{"compound": "tetragonal diiron boride", "method": "DFT-PBEsol", "magnetic polarization (J = μ_0M) from PBEsol [T]": 1.56}